Simulation summary

1. ordered Hf₀.₅Zr₀.₅O₂ in Pc, no. 7, Ga-on-Hf substitution paired with the H interstitial, polar orthorhombic phase, Hf and Zr in alternate (001) planes, charge 0, C1 symmetry, local vibrational mode: the highest of 2, mainly a stretch of O-H: DFT-r2SCAN (remark: the neighbours' giving way would lower it by roughly 3%) 1D anharmonic fundamental frequency along this mode 3244 cm-1, anharmonic wavenumber of the first overtone 6255 cm-1, ν_anh(0→1) with D replacing H 2404 cm-1, anharmonicity-corrected H/D isotopic wavenumber ratio 1.349, relative anharmonic correction to the harmonic frequency -6.3 %